β-Si<sub>3</sub>N<sub>4</sub>, vanadium-on-Si substitution, charge 0, spin 1/2, about Cs symmetry, nucleus: V with 4 N at 1.84 to 1.87 Å, part of the defect and with the most spin by DD-PBE0 on HSE06 geometries (remark: not checked against measurements) -> quadrupole coupling eQVzz/h of ⁵¹V 6.15 MHz
4H-SiC (P6<sub>3</sub>mc), complex formed by a Cl-on-C substitution and a vanadium-on-Si substitution, 4H polytype, charge -1, spin 3/2, on the hexagonal site of C and the hexagonal site of Si, about Cs symmetry, nucleus: V with 3 C at 1.99 to 2.00 Å and 1 Cl at 2.34 Å, part of the defect and with the most spin by HSE (remark: not checked against measurements) -> quadrupole coupling eQVzz/h of ⁵¹V 1.26 MHz, field-gradient asymmetry η 0.74